We ran r2SCAN+rVV10 on W2NbSe4Te2 (space group P3m1) and found that its ρ_calc is 8.163 g/cm³, its nearest-neighbor distance averaged over all atoms is 2.624 Å, its a-axis length is 3.385 Å, its c lattice constant is 21.15 Å and its average Nb-site bond length (6 nearest neighbors) is 2.775 Å. We ran LDA on hexagonal Mg3Y3PtAuAl (space group P-6, no. 174) and found that its 589 nm reflectivity is 62.12 %, its index of refraction at 589 nm is 2.196, its k (589 nm) is 3.602, its index of refraction at 193 nm is 1.052 and its k (193 nm) is 1.949. When cubic HfOS (space group P2_13, no. 198) ([001] axis strained by +3%, remaining dimensions unchanged) is calculated with r²SCAN, the nearest-neighbor distance averaged over all atoms is 2.243 Å, the minimum distance from Hf to its nearest neighbors is 2.082 Å and the maximum first-shell bond length around hafnium is 2.099 Å. When ZrNbSe4 (space group P2/m) is calculated with vdW-DF, the density of electronic states g(E) within roughly 0.2 eV on either side of the Fermi level is 0.468 states/eV per atom. When TaNbMoS6 (space group Cm) is calculated with TASK (remark: doubtful), the density of electronic states g(E) within roughly 0.2 eV on either side of the Fermi level is 0.213 states/eV per atom. When hexagonal CrFe3 (space group P-6m2, no. 187) is calculated with PET-OMat-S (machine-learned potential), the V/N is 11 Å^3/atom. When hexagonal Gd2O3 (space group P-3m1) (+1.6% biaxial strain in the (11-20) plane, other dimensions held) is calculated with PET-OMat-S (machine-learned potential), the strain energy E_s is 6.370 meV per atom and the average in-plane stress (σ_xx + σ_yy)/2 (tensile > 0) is 4.214 GPa. When trigonal Ac2SiBr2 (space group P-3m1, no. 164) is calculated with rev-vdW-DF2, the lowest zone-center optical phonon frequency (negative if imaginary) is 56.76 cm-1. We ran HSE06 on monoclinic Ga3Al2N3P2 (space group Cm, no. 8) and found that its computed band-gap energy is 1.1 eV. When orthorhombic Ba2LiAuIn4 (space group Amm2, no. 38) is calculated with HSEsol+SOC, the density of electronic states g(E) within roughly 0.2 eV on either side of the Fermi level is 0.396 states/eV per atom. We ran r2SCAN+rVV10 on AgS (space group C2/c) and found that its density of electronic states g(E) within roughly 0.4 eV on either side of the Fermi level is 0.388 states/eV per atom. We ran r2SCAN+D3(BJ) on triclinic C38H40Cl6N6O2S2 (space group P-1, no. 2) (at 1 GPa) (remark: without LO-TO splitting) and found that its ω_max(Γ) is 3200 cm-1.